DFT results

compound  space group  case  method  result
perovskite strontium tantalum oxynitride  -  (110)-oriented surface, top layer Sr₂O₂, then O, from the bulk band edges  r2SCAN  ionization potential 2.10 eV
Ga2GeTe  I-42d  F on Te's site  DD-RSH-CAM  transition level above valence band (+1/-1) 0.61 eV; transition level below conduction band (+1/-1) 0.65 eV
CaAs₂  P2₁/m, monoclinic  (100)-oriented surface, top layer Ca, then As  r2SCAN  tensile surface stress averaged over directions -0.1 N/m
Cu₂ZnSiSe₂S₂  C2, monoclinic  (100)-oriented surface, top layer half a plane of Cu, then SeS  r2SCAN  outer atoms move out from slab middle (Cu) -1.06 Å
silver aluminate  Pna2₁, orthorhombic  interstitial H atom (Hᵢ), assuming phase equilibrium with the bulk decomposition products  r2SCAN with HSE06 band edges  formation energy with Fermi level in mid gap 1.03 eV
HoPtIn  P6̄2m, hexagonal  (101̄0)-oriented surface, top layer Ho, then Pt  r2SCAN  surface energy 1.44 J/m²
CsCdP₃O₉  Pnma, orthorhombic  substitutional F impurity at the O site (F_O), growth environment most conducive to this defect, lattice site 4c (0.36, 0.25, 0.57)  r2SCAN with HSE06 band edges  formation energy with Fermi level in mid gap 0.68 eV
Ba₃In₄O₉  R32, rhombohedral  (022̄7)-oriented surface, top layer BaIn₂O₃ (out of Ba₃In₄O₇), then O, from the bulk band edges  r2SCAN  electron affinity 2.62 eV